## Cd3Mg3S2Se4 (space group P3m1), -3% uniaxial strain along [11-20]
r2SCAN+rVV10 results
electron effective mass: 0.18 m0

## Ga2Fe2RhIrHf2 (space group P-4m2)
GGA-PBEsol results
R(589 nm): 49.45 %
n at 589 nm: 3.911
k at 589 nm: 2.614
n at 193 nm: 1.679
k at 193 nm: 2.231